DFT results

At the GGA-PBE level, AgHZnP₂O₇ in P1̄ shows an electron effective mass m* of 0.48 m_0.
According to HSE06@PBE, calcite-type ZnCO₃ ([0001] axis strained uniaxially by -2.4%) has a computed minimum direct energy gap of 6.919 eV.
At the AM05 level, Mg₂GeZnO₄ in P4mm shows a hole effective mass (harmonic mean over directions) of 1.479 m_0.
According to GGA-PBE, WMo₇N₈ in Cm (at a pressure of 9 GPa) has an atomic volume of 9.9 Å^3/atom.